{"compound": "a free-standing (010) film of 6 cation layers cut from monoclinic (P21/c) Hf0.5Zr0.5O2", "system": "Hf and Zr in alternate planes, at -1.5% biaxial strain, bare", "method": "one-shot HSE06 on r²SCAN+rVV10 orbitals and geometries", "remark": "not checked against measurements", "surface energy σ (mean of both faces, relative to the equally strained crystal) [J/m2]": 1.31, "E_rel (ref. bulk m-phase, P21/c, at zero strain) [meV per cation]": 370.9, "bulk energy change from the unstrained monoclinic (P21/c) phase to the parent crystal at the slab's strain [meV per cation]": 19.0}
{"compound": "a free-standing (-111) film of 5 cation layers cut from monoclinic (P21/c) ZrO2", "system": "with 3 NH3 taken up on each face per 44 Å² cell", "method": "PBEsol on r²SCAN+rVV10 geometries", "remark": "not checked against measurements", "surface energy σ (mean of both faces, relative to the crystal and free NH3 at 0 K) [J/m2]": 0.17, "energy above the monoclinic bulk (space group P21/c), with NH3 referenced to the free molecule at 0 K [meV per cation]": 48.0, "binding energy per adsorbed NH3 relative to the pristine film (negative for favorable binding) [eV]": -0.839}
{"compound": "a free-standing (011) film of 8 cation layers cut from monoclinic (P21/c) HfO2", "system": "with 1 × (O replaced by 2 Cl) on each face per 37 Å² cell", "method": "LDA on r²SCAN+rVV10 geometries", "remark": "not checked against measurements", "surface energy σ (mean of both faces, relative to the crystal and free HCl and H2O at 0 K) [J/m2]": 0.63, "formation energy relative to bulk monoclinic P21/c and gas-phase HCl and H2O at 0 K [meV per cation]": 183.1, "total-energy change per oxygen atom of the bare film replaced by 2 Cl, with uptake of HCl and release of H2O (exothermic if negative) [eV]": -2.798, "vacuum-level difference ΔE_vac between the two sides (absolute value) [eV]": 0.00}